{"formula": "SrNiPdSi", "sg": "P-6m2, no. 187", "xc": "HSE", "density of states within about 0.2 eV of the Fermi level [states/eV per atom]": 0.451}